Computed values

1. Pb2CdHgSn4Se8 (space group #10): PET-OMAD-S (machine-learned potential) (remark: doubtful: the cell and its end members may not have kept one structure) energy of mixing from PbCdSn2Se4 and PbHgSn2Se4 in the Cccm structure -0.885 meV/atom
2. HfNbRh6 (space group P4/mmm), neutral Hf-on-Rh antisite (site 1 of 2), 32-atom cell: HSE06 density of states within about 0.4 eV of the Fermi level 0.448 states/eV per atom
3. yttrium scandium aluminum nitride (YSc4AlN6) (space group #6), neutral nitrogen vacancy (next to 1 Al and 5 Sc), 24-atom cell, from the pure elements: vdW-DF3-opt1 (remark: doubtful: it includes the strain energy of another functional's geometry) defect formation energy 3.76 eV
4. SnGeBi2Se5 (space group #8), (0 1 0) surface, 11.6 Å film: rSCAN (remark: doubtful: it includes the strain energy of another functional's geometry) surface energy 0.13 J/m²
5. Ti3GeO8 (space group #65), neutral titanium vacancy (site 2 of 2), 24-atom cell: AM05 (remark: doubtful: the moment doesn't fit the electron count, so bands are partly filled on this k-mesh) net spin moment of the cell 3.512 μB, largest spin moment on one atom 0.692 μB
6. rock-salt YN (space group #225), ruthenium substitutional on yttrium, 1 in 16: BEEF-vdW net spin moment of the cell 1 μB, largest spin moment on one atom 0.568 μB
7. Ca-Ti-In-Ga compound CaTi2In2Ga2 (space group #44): WC calculated band gap 0.00 eV
8. HfSSe, neutral selenium antisite on the hafnium site (next to 2 S and 4 Se) in a sheet, 36-atom cell: LDA electron affinity 5.25 eV
9. CaHf4Zn5 (space group P4/mmm), (110) surface, 4.7 Å film: PET-OMAD-S (machine-learned potential) surface energy 1.53 J/m²
10. V-Rh-Pt compound VRh2Pt (space group #40), (1 0 0) surface, 6.5 Å film: r2SCAN mean distance to the nearest neighbour 2.569 Å, distance between the film's outermost nuclei 4.391 Å, shortest distance between two atoms 2.540 Å
11. Sr-Ni-Ga compound SrNi2Ga2 (space group #67), palladium substitutional on nickel (5-fold site), 1 in 12: r2SCAN density of states within about 0.4 eV of the Fermi level 0.572 states/eV per atom
12. strontium silver vanadium telluride (SrAgVTe3) (space group #11), (1 0 0) surface, 7.6 Å film: HISS (remark: doubtful: it includes the strain energy of another functional's geometry) surface energy 0.35 J/m²
13. Y-Ni-Al compound Y2NiAl (space group #123): PBEsol volume 20.7 Å³ per atom
14. ordered HfAs0.5P0.5 (space group #166): r2SCAN+SOC density of states within about 0.4 eV of the Fermi level 0.389 states/eV per atom
15. La3BiSe2 (space group P-3m1), (10-10) surface, 15.2 Å film: HSE06 density of states within about 0.2 eV of the Fermi level 0.407 states/eV per atom
16. LaAu2GaSi (space group P4/nmm), (100) surface, 4.3 Å film: HISS density of states within about 0.2 eV of the Fermi level 0.611 states/eV per atom